Simulation summary

| compound | space group | system | method | remark | work function [eV] |
|---|---|---|---|---|---|
| HfPd4Al3 | R-3m | (11-20) surface, 8.8 Å film | DFT-r2SCAN | - | 4.5 |
| Ti4TaRu | C2/m | (010) face, 11.1 Å thick film | r2SCAN+SOC | - | 4.4 |
| Mn2Ga2Si | - | (0001) film, about 10 Å thick (on the ordered crystal's own axes), with Al for the outermost Ga | DFT-HSE06 | doubtful | 3.9 |
| Ni5GeAs2 | Immm | (001) face, 11.2 Å thick film | DFT-PBEsol | - | 5.0 |
| Hf6CuAs2 | P-62m | (10-10) face, 19.0 Å thick film | DFT-HSE06 | - | 3.8 |
| Sc3RhNi2Sn3 | P-62m | (10-10) surface, 12.6 Å film | DFT-r2SCAN | - | 3.8 |
| NbPt4Pd2 | - | (110) film, about 11 Å thick (on the ordered crystal's own axes), with Ni for the outermost Pd | DFT-r2SCAN | - | 5.2 |
| MgZrSb | - | (100) surface slab, film thickness ~11 Å, plane indexed on the ordered lattice | DFT-HSE06 | - | 4.0 |
| SrCu | R-3m | (11-20) face, 4.3 Å thick film | DFT-r2SCAN | - | 2.8 |
| BSi2P | I-42d | (110) face, 8.8 Å thick film | DFT (LDA) | - | 4.9 |
| La2PAs | P4/mmm | (110) surface, 9.1 Å film | DFT-PBEsol | - | 3.7 |
| In4AlAs5 | I-4 | (100) surface, 4.7 Å film | r2SCAN+rVV10 | doubtful | 4.4 |